Relaxed structures from a DFT study of the reaction WOCl4* → WCl4* + O* on Si-terminated tetragonal WSi2(112) precovered with 4.8 CH3 per nm²

They can include metastable forms and reference structures, such as a clean host or a free molecule. Learned potentials proposed many of the starting structures, and made any amorphous part.

A slab (C6H18Si60W24), relaxed in rev-vdW-DF2 with the first 48 atoms held:
108
Lattice="12.8777 0 0 -3.2607 9.6582 0 0 0 27.5" pbc="T T F"
Si 3.079 3.092 6
Si 9.518 3.092 6
Si -0.154 6.311 6
Si 6.285 6.311 6
Si 3.051 9.531 6
Si 9.49 9.531 6
Si 5.51 2.3 6.67
Si 11.949 2.3 6.67
Si 2.276 5.519 6.67
Si 8.715 5.519 6.67
Si -0.957 8.739 6.67
Si 5.482 8.739 6.67
W 1.479 1.485 7.322
W 7.918 1.485 7.322
W 4.685 4.705 7.322
W 11.124 4.705 7.322
W 1.451 7.924 7.322
W 7.89 7.924 7.322
Si 3.887 0.671 7.973
Si 10.326 0.671 7.973
Si 0.654 3.89 7.973
Si 7.093 3.89 7.973
Si 3.86 7.109 7.973
Si 10.299 7.109 7.973
Si 3.085 3.098 8.643
Si 9.524 3.098 8.643
Si -0.148 6.317 8.643
Si 6.29 6.317 8.643
Si 3.057 9.537 8.643
Si 9.496 9.537 8.643
W 5.493 2.283 9.294
W 11.932 2.283 9.294
W 2.26 5.503 9.294
W 8.699 5.503 9.294
W -0.973 8.722 9.294
W 5.465 8.722 9.294
Si 1.462 1.468 9.946
Si 7.901 1.468 9.946
Si 4.668 4.688 9.946
Si 11.107 4.688 9.946
Si 1.435 7.907 9.946
Si 7.874 7.907 9.946
Si 3.893 0.676 10.616
Si 10.332 0.676 10.616
Si 0.66 3.896 10.616
Si 7.099 3.896 10.616
Si 3.866 7.115 10.616
Si 10.304 7.115 10.616
W 3.086 3.1 11.259
W 9.524 3.1 11.259
W -0.147 6.319 11.259
W 6.291 6.319 11.259
W 3.058 9.539 11.259
W 9.497 9.539 11.259
Si 5.509 2.301 11.888
Si 11.948 2.301 11.888
Si 2.275 5.521 11.888
Si 8.715 5.521 11.888
Si -0.957 8.74 11.887
Si 5.481 8.74 11.888
Si 1.453 1.463 12.795
Si 7.893 1.463 12.793
Si 4.659 4.682 12.793
Si 11.098 4.682 12.795
Si 1.425 7.902 12.794
Si 7.865 7.901 12.794
W 3.905 0.692 13.139
W 10.345 0.69 13.139
W 0.672 3.91 13.139
W 7.111 3.911 13.139
W 3.878 7.13 13.139
W 10.317 7.13 13.139
Si 3.044 3.062 13.87
Si 9.483 3.06 13.872
Si -0.189 6.28 13.871
Si 6.248 6.28 13.872
Si 3.016 9.5 13.871
Si 9.456 9.499 13.871
Si 11.991 2.348 14.508
Si 5.546 2.355 14.508
Si 2.315 5.571 14.509
Si 8.756 5.57 14.509
Si -0.916 8.79 14.508
Si 5.522 8.79 14.509
C 11.981 2.34 16.412
C 5.535 2.353 16.412
C 2.306 5.562 16.412
C 8.748 5.563 16.412
C -0.923 8.782 16.411
C 5.508 8.784 16.412
H 2.091 0.133 16.779
H 8.52 0.135 16.777
H 4.81 1.633 16.818
H 11.256 1.618 16.815
H 0.111 2.086 16.779
H 6.542 2.1 16.782
H 11.732 3.349 16.779
H 5.286 3.363 16.774
H 1.584 4.838 16.816
H 8.023 4.843 16.817
H 3.314 5.313 16.78
H 9.756 5.309 16.778
H 2.051 6.57 16.779
H 8.501 6.573 16.779
H -1.648 8.061 16.816
H 4.78 8.064 16.815
H 0.085 8.526 16.777
H 6.513 8.528 16.784
